First-principles data

r2SCAN+rVV10 gives a N adatom on Os(0001) a nearest-neighbour distance to Os at the preferred adsorption site of 1.96 Å, an adatom height at the lowest-energy site, relative to the outermost atom of the clean surface of 1.09 Å, a Bader charge q in the most favorable site of -1.01 e, an abs(ms) of the adatom from Hirshfeld partitioning, lowest-energy adsorption site of 0.00 Bohr magnetons and an energy in the hcp hollow less that in the fcc hollow of -0.734 eV.